compound  symmetry  theory  formation energy [eV per atom]
cubic ordered In0.75Al1.25O3  Ia-3d  r²SCAN  -2.71